First-principles data

## Pd₆Se (space group Pnma, #62), (100)-oriented surface
the study of adsorption in HSE06 (starting from r²SCAN's structures) results
remark: on one of two sides that nearly tie
CH₃ adsorption energy (HSE06): 0.64 eV
ΔE_ads(C) − ΔE_ads(CH₃) (HSE06): 0.38 eV

## Ni₂As (space group Cmc2₁, #36), (131)-oriented surface
the study of adsorption in HSE06 (starting from r²SCAN's structures) results
CH₃ adsorption energy (HSE06): 0.29 eV